Calculated properties

formula; case; theory; remark; transition level above valence band of amorphous InGaZnO4 (+3/+2) [eV]; transition level above valence band of amorphous InGaZnO4 (+1/0) [eV]
V_O + NH complex near the a-Al2O3/a-InGaZnO4 interface; z = 1.5 Å into amorphous InGaZnO4, with z = 0 at interface 1; HISS; "one site in one model; a metastable level in HSE06; the same calculation in HSE06 missed its lab check"; 1.42; 1.64